Simulation summary

| formula | symmetry | system | expt. | theory | electronic band gap from the Hammer–Hansen–Nørskov (RPBE) functional [eV] |
|---|---|---|---|---|---|
| β-B$_2$O$_3$ | Cmc2$_1$ | compare: structure | B2O3 (phase not stated): band gap 9.0 eV | RPBE | 8.33 |
| HfMnZn$_2$ | P6$_3$mc | compare: mixture | - | RPBE | 0.00 |
| ordered Ta$_{0.5}$Nb$_{0.5}$Os$_4$ | C2 | compare: mixture | - | RPBE | 0.00 |